Al2SSe2 (Cc, monoclinic), under uniaxial strain of -1% in the [001] direction / HSE06 hybrid DFT / effective mass of electrons: 0.26 m_0
LuAgMo2O8 (P-3m1) / r2SCAN+SOC (remark: doubtful) / effective mass of electrons: 2.55 m_0
InGa2AlSb4 (Aem2, orthorhombic) / optPBE-vdW / relative energy vs. I-4 ordering: 1.488 meV/atom
SrMgCu2As2 (P-3m1, trigonal) / HSE06 hybrid DFT / calculated band gap: 0.42 eV
CuZrP2 (P4/nmm) / DFT (PBEsol) / bulk elastic modulus: 150 GPa
Bi6O8S (R-3, rhombohedral) / DFT-LDA / effective mass of electrons: 0.37 m_0
Y2SnC (P63/mmc) / PET-OMat-S (machine-learned potential) (remark: without LO-TO splitting) / maximum zone-center phonon frequency (no LO-TO splitting): 460 cm-1
YFe4Cu3O12 (Im-3, cubic), uudd state / HSE03 / maximum local spin moment: 1.031 Bohr magnetons